Task: estimate the HSE06 result for an O atom (bonded to 1 Si at 1.65 Å and 2 In at 2.14 to 2.17 Å; 0.4 Å into the amorphous SiO2 from the interface) in a stack of model 2 of an amorphous SiO₂ film on amorphous InGaZnO₄ (remark: one small model of the interface).
Answer: ground-state intrinsic atomic orbital (IAO) charge on the oxygen atom -0.87 e

Task: estimate the HSE06 result for an O atom (bonded to 3 Al at 1.80 to 1.87 Å; 4.6 Å into the amorphous Al2O3 from the interface) in a stack of amorphous Al2O3 on amorphous Si3N4 (remark: one small model of the interface).
Answer: ground-state intrinsic atomic orbital (IAO) charge on the oxygen atom -0.88 e

Q: What does HSE06 give for an O atom (bonded to 3 Al at 1.76 to 1.85 Å; 6.7 Å into the amorphous Al2O3 from the interface) in a stack of Al₂O₃/Si(001) stack (remark: one small model of the interface)?
A: The ground-state intrinsic atomic orbital (IAO) charge on the oxygen atom is -0.90 e.

Q: What does HSE06 give for an O atom (bonded to 2 Al at 1.79 to 1.92 Å and 1 Zr at 2.22 Å; 1.0 Å into the amorphous Al2O3 from the interface) in a stack of orthorhombic Hf0.5Zr0.5O2(100) on amorphous Al2O3 (remark: one small model of the interface; the alloy is an ordered stand-in)?
A: The ground-state intrinsic atomic orbital (IAO) charge on the oxygen atom is -0.87 e.

Task: estimate the HSE06 result for an O atom (bonded to 3 Hf at 2.02 to 2.11 Å; 2.0 Å from the defect's centre; 3.4 Å into the amorphous HfO2 from the interface) at an O vacancy (charge +1; spin moment 1 μB; 2.7 Å into the amorphous HfO2 from the interface) in a stack of amorphous SiO₂ with an amorphous HfO₂ overlayer (remark: one small model of the interface; includes a wider rearrangement of the stack).
Answer: ground-state intrinsic atomic orbital (IAO) charge on the oxygen atom -0.73 e

Q: What does HSE06 give for an O atom (bonded to 1 Al at 1.81 Å, 1 Ga at 1.89 Å and 1 Zn at 1.95 Å; 3.0 Å from the defect's centre; 0.2 Å into the amorphous InGa3Zn2O8 from the interface) at interstitial H (charge +1; 0.7 Å into the amorphous InGa3Zn2O8 from the interface) in a stack of amorphous InGa₃Zn₂O₈ with an amorphous Al₂O₃ overlayer (remark: one small model of the interface; includes a wider rearrangement of the stack)?
A: The ground-state intrinsic atomic orbital (IAO) charge on the oxygen atom is -0.95 e.

Q: What does HSE06 give for an O atom (bonded to 4 Zr at 2.05 to 2.57 Å; 4.8 Å into the amorphous ZrO2 from the interface) in a stack of amorphous ZrO2 on amorphous SiO2 (remark: one small model of the interface)?
A: The ground-state intrinsic atomic orbital (IAO) charge on the oxygen atom is -0.77 e.

Task: estimate the HSE06 result for an O atom (bonded to 1 Si at 1.69 Å, 1 Zr at 2.20 Å and 1 Hf at 2.48 Å; 2.0 Å from the defect's centre; 0.1 Å into the amorphous SiO2 from the interface) at an O vacancy (charge +2; 1.8 Å into the orthorhombic Hf0.5Zr0.5O2 from the interface) in a stack of orthorhombic Hf0.5Zr0.5O2(100) on amorphous SiO2 (remark: one small model of the interface; the alloy is an ordered stand-in).
Answer: ground-state intrinsic atomic orbital (IAO) charge on the oxygen atom -0.90 e

Q: What does HSE06 give for an O atom (bonded to 2 Si at 1.61 to 1.62 Å with an angle of 153°; 2.5 Å from the defect's centre; 4.9 Å into the amorphous SiO2 from the interface) at an O vacancy (charge 0; 5.5 Å into the amorphous SiO2 from the interface) in a stack of SiO₂/Si(110) stack (remark: one small model of the interface)?
A: The ground-state intrinsic atomic orbital (IAO) charge on the oxygen atom is -0.92 e.

Q: What does HSE06 give for an O atom (bonded to 2 Al at 1.72 to 1.74 Å with an angle of 149°; 1.6 Å from the defect's centre; 5.1 Å into the amorphous Al2O3 from the interface) at an O vacancy (charge +2; 4.5 Å into the amorphous Al2O3 from the interface) in a stack of Al₂O₃ film on a cation-terminated (001) In₀.₅Ga₀.₅As substrate (remark: one small model of the interface; the alloy is an ordered stand-in)?
A: The ground-state intrinsic atomic orbital (IAO) charge on the oxygen atom is -0.92 e.

Q: What does HSE06 give for an O atom (bonded to 1 Al at 1.74 Å and 2 Hf at 1.99 to 2.76 Å; 3.2 Å from the defect's centre; 1.3 Å into the amorphous Al2O3 from the interface) at an O vacancy (charge -2; 0.5 Å into the amorphous Al2O3 from the interface) in a stack of amorphous Al₂O₃ with an amorphous HfO₂ overlayer (remark: one small model of the interface)?
A: The ground-state intrinsic atomic orbital (IAO) charge on the oxygen atom is -0.81 e.

Task: estimate the HSE06 result for an O atom (bonded to 3 Hf at 2.09 to 2.16 Å; 5.3 Å into the amorphous HfO2 from the SiO2/HfO2 interface nearest the channel's lower face) in a stack of Si(001)-supported HfO₂/SiO₂ containing La dopants (remark: one small model of the interface).
Answer: ground-state intrinsic atomic orbital (IAO) charge on the oxygen atom -0.80 e

Task: estimate the HSE06 result for an O atom (bonded to 1 Zn at 1.96 Å and 2 Hf at 2.05 to 2.24 Å; 0.1 Å into the amorphous InGaZn4O7 from the interface) in a stack of amorphous HfO2 on amorphous InGaZn4O7 (remark: one small model of the interface).
Answer: ground-state intrinsic atomic orbital (IAO) charge on the oxygen atom -1.00 e

Task: estimate the HSE06 result for an O atom (bonded to 4 Hf at 2.15 to 2.24 Å; 5.1 Å into the amorphous HfO2 from the interface) in a stack of amorphous In₂O₃ with an amorphous HfO₂ overlayer (remark: one small model of the interface).
Answer: ground-state intrinsic atomic orbital (IAO) charge on the oxygen atom -0.79 e

Q: What does HSE06 give for an O atom (bonded to 2 Si at 1.62 to 1.64 Å with an angle of 132°; 3.1 Å from the defect's centre; 2.9 Å into the amorphous SiO2 from the interface) at an O vacancy (charge 0; 0.2 Å into the Si0.75Ge0.25 from the interface) in a stack of SiO₂ on strained Si₀.₇₅Ge₀.₂₅(001) lattice-matched in plane to Si (remark: one small model of the interface; the alloy is an ordered stand-in)?
A: The ground-state intrinsic atomic orbital (IAO) charge on the oxygen atom is -0.92 e.

Task: estimate the HSE06 result for an O atom (bonded to 2 Al at 1.80 to 1.81 Å and 1 Ga at 2.05 Å; 1.5 Å from the defect's centre; 0.8 Å into the amorphous Al2O3 from the interface at the Ga face (0001) of GaN) at an O vacancy (charge +2; 0.8 Å into the amorphous Al2O3 from the interface at the Ga face (0001) of GaN) in a stack of GaN(0001) with an overlayer of Al₂O₃ (remark: one small model of the interface; the glass has partly ordered; includes a wider rearrangement of the stack).
Answer: ground-state intrinsic atomic orbital (IAO) charge on the oxygen atom -0.85 e

Task: estimate the HSE06 result for an O atom (bonded to 2 Ge at 1.75 to 1.79 Å with an angle of 135°; 0.6 Å into the amorphous GeO2 from the interface) in a stack of GeO2 on Ge(111) (remark: one small model of the interface).
Answer: ground-state intrinsic atomic orbital (IAO) charge on the oxygen atom -0.84 e

Q: What does HSE06 give for an O atom (bonded to 2 Zn at 1.87 to 1.96 Å and 1 In at 2.07 Å; 1.7 Å from the defect's centre; at the interface) at interstitial H (charge +1; 1.7 Å into the amorphous HfO2 from the interface) in a stack of amorphous InGaZnO₄ with an amorphous HfO₂ overlayer (remark: one small model of the interface)?
A: The ground-state intrinsic atomic orbital (IAO) charge on the oxygen atom is -1.13 e.

Task: estimate the HSE06 on HSE06+D3(BJ) geometries result for an O atom (bonded to 1 S at 1.57 Å and 1 Si at 1.69 Å with an angle of 148°; 0.0 Å from the defect's centre; 0.3 Å into the amorphous SiO2 from the interface) at an O dangling bond (backed by one Si) (charge +1; 0.3 Å into the amorphous SiO2 from the interface) in a stack of amorphous SiO2 on monolayer MoS2 (remark: one small model of the interface; atoms move off their sites).
Answer: ground-state intrinsic atomic orbital (IAO) charge on the oxygen atom -0.80 e

Q: What does HSE06 on HSE06+D3(BJ) geometries give for an O atom (bonded to 1 O at 1.44 Å and 1 Hf at 2.02 Å with an angle of 107°; 0.0 Å from the defect's centre; 2.4 Å into the amorphous HfO2 from the interface) at an O dangling bond (backed by one Hf) (charge +1; 2.4 Å into the amorphous HfO2 from the interface) in a stack of a-HfO₂/1L-MoS₂ heterostructure (remark: one small model of the interface; atoms move off their sites)?
A: The ground-state intrinsic atomic orbital (IAO) charge on the oxygen atom is -0.43 e.

Task: estimate the HSE06 result for an O atom (bonded to 2 Al at 1.70 to 1.75 Å and 1 In at 2.15 Å; 0.5 Å into the amorphous InGaZnO4 from the interface) in a stack of amorphous InGaZnO₄ with an amorphous Al₂O₃ overlayer (remark: one small model of the interface).
Answer: ground-state intrinsic atomic orbital (IAO) charge on the oxygen atom -0.90 e

Q: What does HSE06 give for an O atom (bonded to 1 Ga at 1.81 Å, 1 Zn at 1.87 Å and 1 In at 2.15 Å; 4.9 Å from the defect's centre; 1.8 Å into the amorphous In3GaZn2O8 from the interface) at an O vacancy (charge 0; 0.1 Å into the amorphous In3GaZn2O8 from the interface) in a stack of amorphous In₃GaZn₂O₈ with an amorphous Al₂O₃ overlayer (remark: one small model of the interface; not converged with the cell's size)?
A: The ground-state intrinsic atomic orbital (IAO) charge on the oxygen atom is -0.99 e.

Q: What does HSE06 give for an O atom (bonded to 2 Ga at 1.79 to 2.01 Å and 1 In at 2.14 Å; 3.7 Å from the defect's centre; 2.4 Å into the amorphous InGa3Zn2O8 from the interface) at an O vacancy (charge 0; 4.1 Å into the amorphous InGa3Zn2O8 from the interface) in a stack of amorphous InGa₃Zn₂O₈ with an amorphous HfO₂ overlayer (remark: one small model of the interface; includes a wider rearrangement of the stack)?
A: The ground-state intrinsic atomic orbital (IAO) charge on the oxygen atom is -0.81 e.

Q: What does HSE06 give for an O atom (bonded to 3 Al at 1.74 to 1.84 Å; 2.8 Å from the defect's centre; 5.1 Å into the amorphous Al2O3 from the interface at the Ga face (0001) of Al0.25Ga0.75N) at an O vacancy (charge 0; 3.2 Å into the amorphous Al2O3 from the interface at the N face (000-1) of Al0.25Ga0.75N) in a stack of Al2O3 on Al0.25Ga0.75N(0001) (remark: one small model of the interface; the glass has partly ordered)?
A: The ground-state intrinsic atomic orbital (IAO) charge on the oxygen atom is -0.90 e.